DFT results

Formula & System & Functional & Remark & Result \\
\hline
α-cristobalite SiO2(101) with 4.9 single silanols per nm² & Ta atom (in Cl4Ta; bonded to 4 Cl, and to 2 O of the surface) of the adsorbed product of the step O-H* + TaCl5 → O-TaCl4* + HCl, coverage 0.61 per nm² & HSE06 ΔSCF on r²SCAN+rVV10 geometries & not checked against measurements; the product may have lower forms; less sure for a transition metal in a compound & ΔE_B(Ta 4f7/2) relative to Ta bound to 5 Cl in TaCl5(g) -0.68 eV \\
amorphous Ta2O5 bearing 4.7 OH groups per square nanometer & surface Ta atom (bonded to 6 O; 2.8 Å below the surface's top heavy atom; one of 3 alike) & HSE06 ΔSCF on r²SCAN+rVV10 geometries & its lab check passed, but had no case like this; one small patch, and a learned potential made the glass; the surface is metastable, as it has a lower form; less sure for a transition metal in a compound & Ta 4f7/2 CLS relative to the substrate component -0.22 eV \\
bare cubic TaN(100), distorted & surface Ta atom (bonded to 5 N, and to C of the adsorbate; 0.6 Å below the adsorbate-free surface's top heavy atom) beside intact adsorbed pyridine, coverage 0.65 per nm² & PBEsol ΔSCF on r²SCAN+rVV10 geometries & its lab check passed, but had no case like this; the thin slab distorts; the surface is metastable, as it has a lower form; the slab is probably too thin, so it may be 0.4 eV off & Ta 4f7/2 CLS relative to the substrate component -0.21 eV \\
bare Si(100) slab with p(2×2) dimer buckling & Ta atom (in C8H24N4Ta; bonded to 4 N, and to Si of the surface) of reacted Ta(NMe2)5 (split into C6H18N3Ta (on Si) and 2 × C2H6N (on Si)), adsorption density 0.85 nm⁻² & HSE06 ΔSCF on r²SCAN+rVV10 geometries & not checked against measurements; other products may be lower; less sure, as electrons probably drifted into a level that the hole pulls down; less sure for a transition metal in a compound & core-level Ta 4f7/2 binding-energy shift (relative to Ta bonded to 5 N in gaseous Ta(NMe2)5) 0.76 eV \\
bare (111)-oriented iridium surface & Ta atom (in Cl4Ta; bonded to 4 Cl, and to 3 Ir of the surface) of the adsorbed product of the step TaCl5 → TaCl4* + Cl*, adsorption density 0.98 nm⁻² & r²SCAN ΔSCF on r²SCAN+rVV10 geometries & not checked against measurements; the product may have lower forms; less sure for a transition metal in a compound & work-function-corrected Ta 4f7/2 binding energy shift vs. Ta with 5 bonded Cl neighbours in TaCl5 vapour (Φ of the adsorbate-free surface added) -3.81 eV; initial-state Ta 4f7/2 binding energy shift (vs. Ta bound to 5 Cl in gaseous TaCl5, work function of the adsorbate-free surface added) -0.82 eV; screening contribution ΔE_scr to the Ta 4f7/2 XPS shift from Ta with 5 Cl nearest neighbours in TaCl5 vapour, after adding the surface's pre-adsorption work function -2.99 eV \\
clean surface of InGaZnO4 in the amorphous phase & Ta atom (in C8H24N4Ta; bonded to 4 N, and to O of the surface) of the adsorbed product of the step Ta(NMe2)5 → Ta(NMe2)4* + NMe2*, adsorption density 0.86 nm⁻² & r²SCAN ΔSCF on r²SCAN+rVV10 geometries & not checked against measurements; one small patch, and a learned potential made the glass; the product may have lower forms; less sure for a transition metal in a compound & core-level Ta 4f7/2 binding-energy shift (relative to Ta bonded to 5 N in gaseous Ta(NMe2)5) 1.39 eV; initial-state part of the Ta 4f7/2 shift (relative to Ta bonded to 5 N in gaseous Ta(NMe2)5) 2.15 eV; final-state (screening) part of the Ta 4f7/2 shift (relative to Ta bonded to 5 N in gaseous Ta(NMe2)5) -0.76 eV \\
bare (0001)-oriented ruthenium surface & Ta atom (in C8H24N4Ta; bonded to 4 N, and to 3 Ru of the surface) of the adsorbed product of the step Ta(NMe2)5 → Ta(NMe2)4* + NMe2*, adsorption density 0.99 nm⁻² & PBEsol ΔSCF on r²SCAN+rVV10 geometries & not checked against measurements; the product may have lower forms; less sure for a transition metal in a compound & core-level Ta 4f7/2 binding-energy shift (relative to Ta bonded to 5 N in gaseous Ta(NMe2)5, after adding the adsorbate-free surface's work function) -0.06 eV \\
clean NiSi(010) surface (indexed in Pnma with b as the shortest axis) & Ta atom (bonded to 5 Cl, and to 2 Ni and Si of the surface) of intact adsorbed TaCl5, adsorption density 0.89 nm⁻² & PBEsol ΔSCF on r²SCAN+rVV10 geometries & not checked against measurements; the thin slab distorts; the surface is metastable, as it has a lower form; at best metastable, as a reacted form is lower; less sure for a transition metal in a compound & work-function-corrected Ta 4f7/2 binding energy shift vs. Ta with 5 bonded Cl neighbours in TaCl5 vapour (Φ of the adsorbate-free surface added) -3.89 eV \\
β-Si3N4(0001) (6.0 NH2/nm², 6.0 NH/nm²) & Ta atom (in C6H20N4Ta; bonded to 4 N, and to N of the surface) of the adsorbed product of the step N-Ta(NMe2)4* + NH3 → N-Ta(NH2)(NMe2)3* + HNMe2 (earlier: Ta(NMe2)5 binds at N-H and loses NMe2 as HNMe2), adsorption density 0.67 nm⁻² & r²SCAN ΔSCF on r²SCAN+rVV10 geometries & not checked against measurements; the product may have lower forms; less sure for a transition metal in a compound & core-level Ta 4f7/2 binding-energy shift (relative to Ta bonded to 5 N in gaseous Ta(NMe2)5) -0.67 eV; initial-state part of the Ta 4f7/2 shift (relative to Ta bonded to 5 N in gaseous Ta(NMe2)5) 0.00 eV; final-state (screening) part of the Ta 4f7/2 shift (relative to Ta bonded to 5 N in gaseous Ta(NMe2)5) -0.67 eV \\